HfZr3Pd12 (space group P4/mmm) / DFT-r2SCAN / calculated band gap with SOC: 0.00 eV
VRh6Pt5 (space group Cmmm) / DFT-r2SCAN / calculated band gap with SOC: 0.00 eV
BaCaAu5Si2 (space group P4/mmm) / DFT-r2SCAN / calculated band gap with SOC: 0.00 eV
Sc3ZrPt2 (space group Pmc21) / DFT-r2SCAN / calculated band gap with SOC: 0.00 eV